initially bare Cu(111), after adsorbing 18.2 Cl per nm², 0.66 nm² cell by r²SCAN+rVV10 (remark: a rebuilt layer, which a real surface needn't reach; from a provisional projection; r2SCAN+rVV10's magnetism here may be an artefact) -> mean ICOHP of the intact Cu–Cu back bonds before modification, for surface Cu bonded to 2 Cl of the added atoms -0.83 eV, mean ICOHP of the intact Cu–Cu back bonds after modification, for surface Cu bonded to 2 added Cl -0.79 eV